r²SCAN predicts that MgZnO2, Pmc2₁ phase, with 6.25% of Zn replaced by W (1.3 × 10^21 cm^-3) (ordered alloy, periodic array of neutral dopants, at the undoped r2SCAN lattice, site symmetry 1, no spin-orbit coupling) (remark: not checked against measurements; another form is close in energy, and other methods may prefer it) has an average position of the lowest minority-spin W d state in the conduction band above E_VBM of 4.17 eV, a bottom of the lowest W d level in the minority-spin channel of the conduction band, relative to the valence band maximum of 3.63 eV, an E_top − E_VBM of the lowest minority-spin W d resonance in the conduction band of 4.48 eV, a filling fraction of the lowest-lying minority-spin W d state in the conduction band of 0.0 % and a fraction on W of the lowest W d level in the minority-spin conduction band of 66 %.
HSE06 on r²SCAN geometries gives rutile GeO2 (P42/mnm) doped with W on 4.17% of the Ge sites (1.5×10²¹ cm⁻³) (neutral-dopant supercell, cell held at the pristine r2SCAN lattice, point symmetry mmm at the site, spin-orbit coupling omitted) (remark: not checked against measurements; another form is close in energy, and other methods may prefer it) an average position of the lowest minority-spin W d state in the conduction band above E_VBM of 5.33 eV, a bottom of the lowest W d level in the minority-spin channel of the conduction band, relative to the valence band maximum of 5.28 eV, an E_top − E_VBM of the lowest minority-spin W d resonance in the conduction band of 5.35 eV, a filling fraction of the lowest-lying minority-spin W d state in the conduction band of 0.0 % and a fraction on W of the lowest W d level in the minority-spin conduction band of 68 %.